Computed values

formula; space group; method; theoretical Eg (direct) [eV]
Hf2SSe5Zr; P3m1, trigonal; optB86b-vdW; 1.086